Simulation summary

formula & symmetry & case & method & computed maximum gap around the Fermi energy [eV] & computed energy of the lowest unoccupied state relative to the highest occupied state [eV] \\
\hline
ZrNbNO3 & P21 & - & HSE06 hybrid DFT & 3.767 & 3.767 \\
Sr3AsClBr2 & P4/mmm & Br(Cl) (q = 0) defect, 28 atoms per supercell & DD-RSH-CAM & 2.827 & 2.827 \\